First-principles data

When a Be–H defect pair ($\mathrm{Be_{Ga}}$–$\mathrm{H_{i}}$) in cubic GaSb (C3v-symmetric defect, net charge 0) is calculated with HSE06 at r2SCAN's lattice, the bond length r(Be–H) at the defect centre (64-site cell, one-point Brillouin-zone sampling) is 1.578 Å.